First-principles data

DFT-LDA run on Ir6Al2B, (111) film, about 9 Å thick (on the ordered crystal's own axes), with Ga for the outermost Al finished: work function Φ = 5.4 eV
HSE06 hybrid DFT run on Y5N in R-3m, substitutional P on the N site (P_{N}), 1 in every 4 substituted (remark: doubtful: it includes the strain energy of another functional's geometry) finished: substitution energy = 0.4 eV